We ran optB88-vdW on rev-vdW-DF2 geometries on an ordered monolayer of the carboxylic acid C11H5F17O2 (R-COOH → RCOO* + ½ H2, R = 1H,1H,2H,2H-perfluorodecyl) on unmodified aluminum (111) (1-molecule cell, 3.63 molecules/nm²) (remark: not checked against measurements; a thicker slab binds a little more weakly) and found that its reaction energy per molecule (from the uncoated surface and the gas, negative if favourable) is -3.06 eV.